{"compound": "C2 adsorbed on RuAl(110) exposing both Al and Ru atoms", "method": "RPBE//rev-vdW-DF2", "remark": "the same calculation in rev-vdW-DF2 missed its lab check", "formation energy w.r.t. CH4(g) + H2(g) [eV]": 3.91}